DFT results

Calculations on Al2PdSi2 (space group P-3m1, #164) with revPBE yield a D(E) averaged from about 0.2 eV below to about 0.2 eV above EF of 0.303 states/eV per atom.